Task: estimate the transition-state theory on optB88-vdW//r2SCAN+rVV10 result for the reaction [C6H6N]* + Ru(tmm)(CO)3 → [C6H6N]Ru(tmm)(CO)2* + CO (Ru(tmm)(CO)3 = tricarbonyl(trimethylenemethane)ruthenium) at a full inhibitor layer of aniline (bound by aniline + OH* → C6H6N* + H2O; 3.6 per nm²), less one molecule per cell, on native cobalt oxide, modelled as wurtzite CoO(0001) with 5.7 bridging OH/nm² (10 Pa gas pressure, 1.40 nm² cell) (remark: not checked against measurements; a higher saddle may lie on the way; from a constrained structure, not a true saddle; other bonds change too; the constraint may raise the top; this method nearly closes the oxide's gap; with estimated vibrations).
Answer: log10(net TOF / s⁻¹) at 150 °C, without competing reactions -36.0, log10(net TOF / s⁻¹) at 250 °C, without competing reactions -29.5 and log10(net TOF / s⁻¹) at 350 °C, without competing reactions -25.0